Simulation summary

* β-Si3N4, Si–H defect pair (Si(N)–H(i)), charge -1, spin 1/2, on the N site with 3 Si at a mean 1.74 Å, about C1 symmetry, nucleus: N with 3 Si at 1.71 to 1.77 Å, 3.26 Å from the atom with the most spin: PBEsol on HSE06 geometries (remark: this charge is never the stable one) isotropic hyperfine parameter A_iso of ¹⁴N 14.5 MHz, nitrogen-14 anisotropic hyperfine parameter (A∥ − a)/2 1.16 MHz, ¹⁴N nuclear quadrupole coupling constant -1.97 MHz, N↑ − N↓ in the atom's Voronoi cell 0.033 electrons